Calculated properties

With HISS, we obtain for tetragonal YTi2Ga2 (100) (space group I4/mmm) (4.0 Å film) a magnetic moment per atom of 0.81 Bohr magnetons per atom.